When bismuth monotelluride in P6₃/mmc is calculated with OFR2, the avg. Fermi velocity v_F is 4.644 10⁵ m/s.
We ran rVV10 on C12H11Cl3CoN6 in P-1 (remark: without LO-TO splitting) and found that its ω_max(Γ) is 3311 cm⁻¹.
We ran r²SCAN on RuLiSi₂O₆ in R3 and found that its cell volume per atom is 8.5 Å3/atom.
We ran HSE on Ca3SiO in Imma (+1% uniaxial strain along [010], other dimensions held) and found that its mean NN distance is 2.516 Å, its minimum first-shell distance around Si is 3.100 Å and its maximum first-shell bond length around silicon is 3.577 Å.
We ran PBEsol+SOC on Sr2RhCoN in P4/mmm and found that its DOS within ~0.2 eV of E_F is 0.931 states/eV per atom, its largest local magnetic moment (spin contribution) is 1.641 Bohr magnetons and its maximum magnitude of the site-projected orbital moment is 0.209 Bohr magnetons.
We ran r²SCAN+rVV10 on TiZr₂S₆ in P3̄1m (ordering with P3̄1m symmetry, 67% of pairs unlike) and found that its cell volume per atom is 21.7 Å3/atom.
When C22Cl14 in C2/m is calculated with r²SCAN+rVV10, the cell volume per atom is 17.5 Å3/atom.
We ran HSE on InAl₂Cu₄BS₈ in C2 and found that its computed band-gap energy is 2.68 eV.